Computed values

wurtzite Al0.67Sc0.33N(0001) thin-film capacitor with its top and bottom Mo(110) electrodes shorted together, 8 cation planes thick, ordered alloy with zigzag chains of the rarer cation, bcc Mo strained to fit the film, abrupt single-domain model, with 1/3 N removed for each outermost cation at its top interface, at the bottom electrode by r2SCAN+rVV10 (remark: this method missed its lab check; includes any change in the interface's bonding) → change in electron Schottky barrier height on polarization reversal (P away from minus toward the electrode) -0.37 eV, effective screening length of the electrodes -0.015 Å
amorphous In-Ga mixed oxide with a molar In-to-Ga ratio of 2:1, O atom (bonded to 3 In and 1 Ga; 2.86 Å from the defect) at an O vacancy (charge 0; the missing O was bonded to 2 In and 2 Ga; nearest metals Ga at 1.6 Å, In at 2.1 Å, Ga at 2.2 Å, In at 2.4 Å and Ga at 3.4 Å) by r²SCAN (remark: such values missed their lab check; a learned potential made the glass; the structure isn't a minimum in HSE06) → ¹⁷O quadrupolar coupling constant C_Q -2.59 MHz, quadrupolar asymmetry 0.72
the reactant complex of the gas-phase oxidative addition MoHCp(CO)2 + SiH2Cl2 → MoH2(SiHCl2)Cp(CO)2, singlet by PW6B95-D3(BJ)//ωB97X-D3(BJ) (remark: not checked against measurements) → 298 K enthalpy referenced to the isolated reactants -77.4 kJ mol⁻¹
SiH2Cl2* → SiH2Cl* + Cl* on Si-terminated CoSi2(111) with 3.4 EtCp nm⁻² preadsorbed, slab area 1.49 × 10⁻¹⁴ cm² per cell by RPBE//rev-vdW-DF2 (remark: the layer has a lower arrangement that the search missed; only an estimate, as no saddle converged) → energy of the activated complex relative to the reactant in the gas phase 2.86 eV
4H-SiC (P63mc), P on C's site next to a vacancy of C, 4H polytype, charge +1, Cs symmetry, atom: the defect's P, with 4 Si as neighbours by PBEsol at r2SCAN's lattice → highest local vibrational mode (LVM) frequency with only this atom allowed to move 450 cm⁻¹
Si0.5Ge0.5(100), with OH on each dimer's Si and H on its Ge, on alternate sides of the row, Cl atom (in Cl3Ti; bonded to Ti; accepting an H bond from O; one of 3 alike) of the adsorbed product of the step O-H* + TiCl4 → O-TiCl3* + HCl, coverage 0.82 per nm² by r2SCAN on r2SCAN+rVV10 geometries (remark: one random arrangement of the alloy; the product may have lower forms) → ground-state Bader charge of Cl -0.56 e, highest minus lowest initial-state Cl 2p3/2 core-level shift (CLS) among like atoms 0.17 eV
MoSi2 (I4/mmm), Ir diffusion via vacancies, occupying the Mo lattice site, associated with a missing Mo atom by RPBE on r2SCAN geometries (remark: not checked against measurements; an upper bound; activation energies built on it missed their lab check) → migration barrier within the (001) plane 5.72 eV, upper limit on the migration energy for diffusion in all three dimensions 8.63 eV, peak energy of the highest impurity–vacancy exchange step, measured from the most strongly bound impurity–vacancy pair 4.06 eV
hydroxylated monoclinic HfO2(001), with 7.6 bridging OH per nm², then modified (OH replaced by F: 0.9 per nm²), recoil ejection of F from the surface, PKA: F with 2 F–Hf bonds to the surface, depth from topmost atom: 0.60 Å, direction: outward normal, cell: 1.06 nm², temperature: 0 K by r2SCAN molecular dynamics (remark: not checked against measurements; the fragment may still share charge with the slab where its flight was stopped) → threshold recoil energy 9.03 eV, recoil threshold energy normalised by the frozen-atom removal energy 1.23